magnesium at the Σ13 (510) symmetric tilt boundary about the [001] axis in fcc aluminum (Al-site substitution, solute areal density 0.82 nm⁻²) was studied in PBEsol + Landauer transport (remark: the same calculation in r2SCAN missed its lab check on pure metals' clean boundaries; may not be converged), where its specific resistance added to the clean boundary's equals 0.007 fΩ m², its specific resistance equals 0.274 fΩ m², its mean electron reflection probability equals 29.6 % and its Landauer conductance per area equals 1.079 ×10¹⁵ S/m². Within r2SCAN meta-GGA, wurtzite AlN with 25% Fe on the cation sublattice (unstressed, disorder represented by a single Al₃₆Fe₁₂N₄₈ quasirandom cell) (remark: the same calculation in HSE06 missed its lab check; an electronic state is unsure) is found to have a calculated band gap (counting any defect levels) of 0.6 eV. A surface Hf atom (bonded to 4 F and 4 O; 2.2 Å below the adsorbate-free surface's top heavy atom) beside reacted AlHMe2 (split into CH3Al (on F) and CH4 (with no bond to the surface)) on fluorinated monoclinic HfO2(-111), with 18.3 F per nm² (coverage 0.76 per nm²) was studied in PBEsol ΔSCF on r2SCAN+rVV10 geometries (remark: its lab check passed, but had no case like this; the surface is metastable, as it has a lower form; its calibration, in a metal, may not carry over; other products may be lower; less sure, as electrons probably drifted into a level that the hole pulls down; less sure for a transition metal in a compound), where its core-level Hf 4f7/2 binding energy (from the vacuum level of the adsorbate-free surface, calibrated to one measured line) equals 24.33 eV. Within r2SCAN ΔSCF on r2SCAN+rVV10 geometries, an Al atom (in CH3AlCl; bonded to C and Cl, and to 2 N and Ga of the surface) of reacted AlMe2Cl (split into CH3AlCl (on Ga and N) and CH3 (on Ga)) on pristine GaN (101̄0) facet (coverage 1.01 × 10¹⁴ cm⁻²) (remark: not checked against measurements; other products may be lower) is found to have a core-level Al 2p3/2 binding-energy shift (relative to Al bonded to 2 C and Cl in gaseous AlMe2Cl) of -1.55 eV, an initial-state part of the Al 2p3/2 shift (relative to Al bonded to 2 C and Cl in gaseous AlMe2Cl) of 0.29 eV and a final-state (screening) part of the Al 2p3/2 shift (relative to Al bonded to 2 C and Cl in gaseous AlMe2Cl) of -1.84 eV. Within RPBE on r2SCAN geometries, the recoil ejection of N from the surface of initially bare cubic TaN(100), then modified (added O: 5.2 per nm²) (N recoil perpendicular to and away from the surface, site 0.81 Å below the outermost atom, 3 N–Ta surface bonds, cell area 0.77 nm², 0 K) (remark: not checked against measurements) is found to have a frozen-atom removal energy (to take neutral N far away with every atom frozen) of 7.74 eV. The ligand transfer Cl* + Si(CH3)3(NMe2) → NMe2* + SiCl(CH3)3, which hands NMe2 to a top Cu atom (originally bonded to 3 Cl) on (110) CuCl (lateral cell area of 1.60 nm²) was studied in r2SCAN+rVV10 (remark: other bonds change too; the product has a lower form; the whole slab distorted, so it may not be the real surface), where its length of the new N-Cu bond in the product equals 1.79 Å. Within r2SCAN meta-GGA, diamond (space group Fd-3m) doped with 0.781 at.% substitutional silicon on carbon sites (1.4×10²¹ atoms/cm³) (periodic neutral impurities, r2SCAN lattice of the undoped host) (remark: not checked against measurements) is found to have a calculated change in the band gap from the dopants' lattice strain alone of -0.029 eV. the gas-phase ion-pair formation e⁻ + PtHMe(cod) → PtH(cod)⁺ + CH3⁻ + e⁻ (cod: 1,5-cyclooctadiene) was studied in r2SCAN-D4//ωB97X-D3(BJ) (remark: not checked against measurements), where its thermochemical threshold energy at 0 K equals 9.19 eV.